DFT results

SnSi₂Ge₃ in #156, -2.4% biaxial strain parallel to (11-20) | hybrid DFT (HSE06) (remark: doubtful: the k-points may have missed a band edge, or a crossing of bands) | theoretical band gap Eg 0.25 eV
colquiriite LiCaAlF₆ | SevenNet-0 (machine-learned potential) | enthalpy of formation -3.56 eV atom⁻¹